Simulation summary

* MgAg2SiS4 (I-42m), at 1 GPa: RS-DDH+SOC computed smallest direct gap 3.018 eV
* Pd2Cl3F5 (Cm): r2SCAN volume 16.1 Å³ per atom
* Nb-Ir-Co-Al compound NbIrCoAl (F-43m): PBEsol elastic Debye temperature 379.6 K
* cadmium beryllium telluride (CdBe4Te5) (I-4m2): PBEsol (remark: without LO-TO splitting) top optical phonon 516 cm⁻¹
* HfTiSe4 (C2/m): rVV10 lowest optical phonon at the zone centre (negative if imaginary) -94.87 cm⁻¹
* V4SiTe8 (F-43m): PBEsol elastic constant C44 41.97 GPa, largest spin moment on one atom 1.026 μB, Poisson's ratio (Hill average) 0.240, longitudinal speed of sound in a polycrystal 4.136 km/s, transverse speed of sound in a polycrystal 2.420 km/s, elastic Debye temperature 277.7 K
* osmium arsenide (Os3As2) (P-3m1): r2SCAN bulk modulus 240 GPa
* W2SO5 (P4mm), +1% biaxial strain in the (110) plane: r²SCAN+rVV10 (remark: doubtful: it relaxed to a cell whose proportions differ from the given one's by over 8%) energy relative to the unstrained cell 2.414 meV/atom, mean in-plane stress, positive in tension 2.166 GPa
* C (Fd-3m), +2.4% biaxial strain in the (110) plane, other dimensions held: HSE06 computed band gap 5.08 eV [experimental value: unstrained C (diamond, Fd-3m): band gap 5.5 eV (bulk)]
* ordered MgS0.5Se0.25Te0.25 (Pm): PET-OMat-S (machine-learned potential) bulk modulus 45 GPa
* potassium palladium hydride (K2PdH6) (Fm-3m), on the lattice of Rb2PdH6: HSE03 computed smallest direct gap 4.419 eV
* ordered Ga0.2Sc0.4In0.4N (C2/m): PET-OMAD-S (machine-learned potential) shear modulus (Hill average) 108.9 GPa, Young's modulus (Hill average) 273.7 GPa, Poisson's ratio (Hill average) 0.257, longitudinal speed of sound in a polycrystal 7.055 km/s, transverse speed of sound in a polycrystal 4.036 km/s, elastic Debye temperature 593.0 K
* Be-Co compound Be5Co (F-43m): RPA@r²SCAN energy of formation -0.15 eV per atom
* hafnium phosphide (HfP2) (P6/mmm): HSE06 computed band gap 0.00 eV
* tetragonal AgGaS2, +2.4% uniaxial strain along [110]: TASK computed band gap 2.38 eV [experimental value: unstrained AgGaS2 (chalcopyrite, I-42d): band gap 2.55 eV]
* Rh-Pt-Ni-Al compound RhPtNiAl3 (P3m1), -4.5% biaxial strain in the (0001) plane: PBEsol density of states within about 0.2 eV of the Fermi level 0.501 states/eV per atom, Drude plasma energy (mean over directions) 6.066 eV, Drude plasma energy (in the basal plane) 6.027 eV, Drude plasma energy (along c) 6.144 eV, resistivity times mean free path, ρλ (mean over directions) 8.969 10⁻¹⁶ Ω m², resistivity times mean free path, ρλ (in the basal plane) 9.345 10⁻¹⁶ Ω m²
* barium magnesium telluride (Ba4MgTe5) (I4/mmm): r2SCAN (remark: without LO-TO splitting) top optical phonon 189 cm⁻¹
* Cs2Rb2K3NaS4 (Fmm2): r2SCAN highest zone-centre vibration of the computed cell 194.2 cm⁻¹, energy of mixing from CsRbNa2S2 and CsRbK2S2 in the P4mm structure 11.59 meV/atom
* magnesium cadmium sulfide (MgCd5S6) (R3), on the lattice of MgCd5Se6: PBEsol (remark: doubtful) static permittivity 11.3
* Li2AcBSe4 (I-42m): PBEsol mean electron mass 0.41 electron masses
* Pb4SiGe5 (Cm): PET-OMat-S (machine-learned potential) bulk modulus 40 GPa
* potassium cadmium chloride (K3Cd2Cl7) (I4/mmm), on the lattice of Rb3Cd2Cl7: SevenNet-0 (machine-learned potential) lowest optical phonon at the zone centre (negative if imaginary) -33.88 cm⁻¹
* ordered PbGe0.4Si0.6 (R3m): PBEsol volume 27.7 Å³ per atom
* yttrium gallium nitride (YGaN2) (R3m): PET-OMat-S (machine-learned potential) lowest optical phonon at the zone centre (negative if imaginary) 39.15 cm⁻¹
* Pt3Pd3Ge2Si (Amm2): PBEsol resistivity at 300 K 22.4 μΩ cm
* Sr6Ir3ZnCd2 (Cm): r2SCAN longitudinal speed of sound in a polycrystal 2.521 km/s, transverse speed of sound in a polycrystal 1.206 km/s, elastic Debye temperature 123.5 K
* aluminum oxide (Al2O3) (R3m), -1.5% biaxial strain in the (0001) plane: r2SCAN strain normal to the (0001) plane 0.705 %
* hafnium zirconium molybdenum nitride (HfZrMoN3) (P-6m2): optB86b-vdW density of states within about 0.4 eV of the Fermi level 0.553 states/eV per atom
* manganese beryllium zinc oxide (MnBeZn2O4) (I-42m), -0.8% uniaxial strain along [110]: r²SCAN+rVV10 volume 10.5 Å³ per atom
* vanadium molybdenum aluminum carbide (VMo2AlC2) (P6_3/mmc): LDA density of states within about 0.4 eV of the Fermi level 0.647 states/eV per atom
* 1T-VSe2 (P-3m1): r²SCAN+D3(BJ) density of states within about 0.2 eV of the Fermi level 0.519 states/eV per atom, mean Fermi velocity 1.786 10⁵ m/s, spin polarisation near the Fermi level 83.82 %, largest spin moment on one atom 1.300 μB
* V-Co-Zn compound VCo3Zn2 (P4/mmm): HSE06 volume 11.4 Å³ per atom